compound  space group  case  method  remark  result  measured
luzonite Ga3AlAs4  P-43m  Mn on Al's site, an ordered alloy  DFT-HSE06  not converged with the cell's size; less sure for a partly filled d or f shell; this method missed its lab check  (0/-) charge transition level above the VBM 0.05 eV; (0/-) charge transition level below the CBM 1.63 eV  -
diamond-cubic germanium  -  nearest-neighbor V_Ge–Hᵢ pair, most stable geometry for each charge state  DFT-HSE06  the spin is unsure  (-/2-) charge transition level above the VBM 0.45 eV; dε(-1/-2)/dP, referenced to the VBM -2 meV/GPa; d(E_C − E_T)/dp, -1/-2 level 54 meV/GPa  -
HfSiO4  I41/amd  interstitial Pd  G0W0@r2SCAN + r2SCAN relaxation energies  a lower state may be missing; less sure for a partly filled d or f shell; an unsure finite-size correction; the host's gap may be too narrow; not converged with the cell's size; not checked against measurements  (4+/3+) charge transition level above the VBM 0.73 eV; (3+/2+) charge transition level above the VBM 1.50 eV  -
cubic indium(III) phosphide  F4̄3m  nearest-neighbor Be_In–O_P pair, most stable geometry for each charge state  DFT-r2SCAN  one charge would lose its carrier to a band  (2+/0) charge transition level above the VBM -0.11 eV; dε(+2/0)/dP, referenced to the VBM -147 meV/GPa; d(E_C − E_T)/dp, +2/0 level 232 meV/GPa  -
monoclinic HfO2  P21/c  F on O's site next to Ti on Hf's site, on the O site with 3 Hf neighbours at a mean 2.08 Å, net spin 1 μB at charge 0 and 2 μB at charge -1  DD-r2SCAN  -  (0/-) charge transition level above the VBM 5.28 eV; (0/-) charge transition level below the CBM 1.30 eV  -
rhombohedral barium titanium oxide  -  Coᵢ  DD-RSH-CAM  a lower state may be missing; less sure for a partly filled d or f shell; this method missed its lab check  (3+/2+) charge transition level above the VBM 1.98 eV; (3+/2+) charge transition level below the CBM 3.21 eV; (2+/+) charge transition level above the VBM 3.90 eV; (2+/+) charge transition level below the CBM 1.29 eV; (+/-) charge transition level above the VBM 4.15 eV; (+/-) charge transition level below the CBM 1.04 eV  -
baddeleyite (zirconium oxide)  -  Ni_Zr, μ_tot(q = +1) = 1 μB, μ_tot(q = 0) = 2 μB  DFT-HSE06  the same atoms are lower as another defect; the host itself traps this carrier about as well  (+/0) charge transition level above the VBM 0.69 eV; (+/0) charge transition level below the CBM 4.60 eV  -
α-Al2O3  R-3c  C on O's site next to a vacancy of O, net spin 0 μB at charge 0 and 1 μB at charge -1  DD-r2SCAN  -  (0/-) charge transition level above the VBM 6.06 eV; (0/-) charge transition level below the CBM 4.09 eV  -
an adatom of Ni on free-standing monolayer WSe2 (2H) under 2% biaxial compression  -  -  r2SCAN+rVV10  such values missed their lab check  (+/0) charge transition level above the VBM -0.14 eV; (+/0) charge transition level below the CBM 1.91 eV; ε(+1/0) vs. vacuum -5.41 eV  -
MgSe₈Zn₇  F4̄3m  Rh_Zn, alloy with ordered site occupancy, 4b crystallographic site with 4 adjacent selenium atoms, 2.47 Å away on average  DD-RSH-CAM  less sure for a partly filled d or f shell  (+/0) charge transition level above the VBM 0.28 eV; (+/0) charge transition level below the CBM 2.92 eV; (0/-) charge transition level above the VBM 2.42 eV; (0/-) charge transition level below the CBM 0.79 eV  -
β-gallia  -  Cd_Ga, Ga site type: 6 × O at mean 2.00 Å, spin polarization 2 μB at q = +1 and 1 μB at q = 0  DFT-HSE06  -  (+/0) charge transition level above the VBM 0.57 eV; (+/0) charge transition level below the CBM 3.64 eV  -
one excess Rh atom in hydrogenated a-SiCN at 21 at.% H  -  energetically preferred site of each cell, arithmetic mean over cells  HSE06 on r2SCAN geometries  not checked against measurements; the glass is a bond-switching model; the guest binds to a flaw of the glass in some cells  (3+/+) charge transition level above the VBM 0.68 eV; (+/-) charge transition level above the VBM 1.36 eV  -
bixbyite indium sesquioxide  -  Ir_In, In site type: 6 × O at mean 2.18 Å, spin polarization 1 μB at q = +1 and 0 μB at q = 0  DD-r2SCAN  -  (+/0) charge transition level above the VBM 2.60 eV; (+/0) charge transition level below the CBM 0.92 eV  -
tetragonal strontium titanium oxide  -  Tc_Ti, μ_tot(q = 0) = 3 μB, μ_tot(q = -1) = 2 μB  DFT-HSE06  depends on the cell's size; may include a distortion of the host itself  (0/-) charge transition level above the VBM 3.27 eV; (0/-) charge transition level below the CBM 0.08 eV  -
periclase (magnesia)  -  nearest-neighbor Ga_Mg–V_O pair, most stable geometry for each charge state  DD-r2SCAN  not checked against measurements  (+/0) charge transition level above the VBM 6.95 eV; dε(+1/0)/dP, referenced to the VBM 35 meV/GPa; d(E_C − E_T)/dp, +1/0 level 30 meV/GPa  -
zirconium orthosilicate  I4₁/amd  B_Si  DD-RSH-CAM  the carriers may be the host's own; a charge may not be stable; this method missed its lab check  (2+/+) charge transition level above the VBM 1.26 eV; (2+/+) charge transition level below the CBM 6.74 eV  -
rutile titania  P4₂/mnm  Co_Ti, μ_tot(q = +1) = 2 μB, μ_tot(q = 0) = 1 μB  DD-r2SCAN  one charge is never the lowest (negative U); the same atoms are lower as another defect; depends on the cell's size; the host itself traps this carrier about as well  (+/0) charge transition level above the VBM 0.50 eV; (+/0) charge transition level below the CBM 2.98 eV  -
IGZO  R3m  Ca_In  DD-RSH-CAM  a charge may not be stable; the carriers may be the host's own; the host's gap may be too wide; this method missed its lab check  (+/0) charge transition level above the VBM 1.63 eV; (+/0) charge transition level below the CBM 2.85 eV  -
rhombohedral perovskite lanthanum aluminum oxide  -  Cu_Al, μ_tot(q = +1) = 1 μB, μ_tot(q = 0) = 2 μB  DFT-r2SCAN  this method missed its lab check  (+/0) charge transition level above the VBM 0.08 eV; (+/0) charge transition level below the CBM 4.31 eV  -
Al₂AsSb  P4̄m2  Wᵢ, ordered phase of the alloy  DFT-HSE06  a lower state may be missing; spin-orbit coupling matters here, and is left out; less sure for a partly filled d or f shell; a charge may not be stable; this method missed its lab check  (2+/+) charge transition level above the VBM 0.24 eV; (2+/+) charge transition level below the CBM 1.10 eV  -
Al₄AsSb₃  P4̄3m  Pdᵢ, ordered phase of the alloy  DFT-HSE06  a lower state may be missing; spin-orbit coupling matters here, and is left out; less sure for a partly filled d or f shell; a charge may not be stable; this method missed its lab check  (+/0) charge transition level above the VBM 0.11 eV; (+/0) charge transition level below the CBM 1.31 eV  -
zinc-blende GaP  F-43m  Mo on Ga's site, in its lowest form at each charge  DD-r2SCAN  not checked against measurements  (+/0) charge transition level above the VBM 1.01 eV; dε(+1/0)/dP, referenced to the VBM -14 meV/GPa; d(E_C − E_T)/dp, +1/0 level -4 meV/GPa  -
hafnium zirconate  Cmmm  Co_Hf  r2SCAN with HSE06 band edges  less sure for a partly filled d or f shell; the host's gap may be too narrow; this method missed its lab check  (0/-) charge transition level above the VBM 1.35 eV; (0/-) charge transition level below the CBM 3.95 eV; (-/2-) charge transition level above the VBM 2.07 eV; (-/2-) charge transition level below the CBM 3.22 eV; (2-/3-) charge transition level above the VBM 4.71 eV; (2-/3-) charge transition level below the CBM 0.59 eV  -
wurtzite gallium(III) nitride  P6₃mc  nearest-neighbor Li_Ga–S_N pair, most stable geometry for each charge state  DD-r2SCAN  not checked against measurements  (+/0) charge transition level above the VBM 0.64 eV; dε(+1/0)/dP, referenced to the VBM -5 meV/GPa; d(E_C − E_T)/dp, +1/0 level 43 meV/GPa  -
β-trisilicon tetranitride  -  nearest-neighbor Ti_Si–Hᵢ pair, M_tot = 1 μ_B at q = -2, M_tot = 0 μ_B at q = -3, metastable state at q = -2  DFT-HSE06  the pair isn't bound at some charges  (2-/3-) charge transition level above the VBM 5.32 eV; (2-/3-) charge transition level below the CBM 0.44 eV  -
Ta_HfV_S defect pair in a free-standing 1T-HfS₂ monolayer  -  -  rev-vdW-DF2  such values missed their lab check  (2+/+) charge transition level above the VBM 0.57 eV; (2+/+) charge transition level below the CBM 0.65 eV; ε(+2/+1) vs. vacuum -5.95 eV  -
zinc-blende ZnSe  F4̄3m  Bi_Se  r2SCAN with HSE06 band edges  spin-orbit coupling matters here, and is left out; the host's gap may be too narrow; this method missed its lab check  (+/0) charge transition level above the VBM 0.74 eV; (+/0) charge transition level below the CBM 1.68 eV; (0/-) charge transition level above the VBM 1.31 eV; (0/-) charge transition level below the CBM 1.11 eV  -
additional Sn atom in organosilicate glass (SiCOH) containing one CH3 group for every three Si  -  energetically preferred site of each cell, arithmetic mean over cells  DFT-r2SCAN  not checked against measurements; the glass is a bond-switching model  (2+/+) charge transition level above the VBM 2.06 eV; (+/0) charge transition level above the VBM 2.92 eV  -
zinc-blende ZnS  F-43m  Cr on Zn's site, net spin 3 μB at charge +1 and 4 μB at charge 0  DFT-r2SCAN  this method missed its lab check  (+/0) charge transition level above the VBM 0.78 eV; (+/0) charge transition level below the CBM 1.93 eV  ZnS (phase not stated): defect level above the valence band 1 eV (for Cr, single donor (0/+)), defect level above the valence band 1.74 eV (for Cr, donor (0/+), substitutional on cation site)
amorphous WO₃ with one added Ru atom  -  energetically preferred site of each cell, arithmetic mean over cells  DD-PBE0 on r2SCAN geometries  not checked against measurements; a learned potential made the glass; charge or spin leaves the guest in some cells; an electronic state is unsure; this method may prefer other sites  (2+/+) charge transition level above the VBM 3.96 eV; (+/0) charge transition level above the VBM 4.57 eV  -
alpha-quartz SiO2  P3221  S on O's site next to interstitial H, net spin 1 μB at charge 0 and 0 μB at charge -1, in a metastable form at charge 0  DFT-r2SCAN  one charge is never the lowest (negative U); this method missed its lab check  (0/-) charge transition level above the VBM 3.21 eV; (0/-) charge transition level below the CBM 3.40 eV  -
cristobalite-like germanium(IV) selenide  I4̄2d  Agᵢ  r2SCAN+rVV10 with HSE06 band edges  a lower state may be missing; less sure for a partly filled d or f shell  (+/-) charge transition level above the VBM 1.80 eV; (+/-) charge transition level below the CBM 0.58 eV  -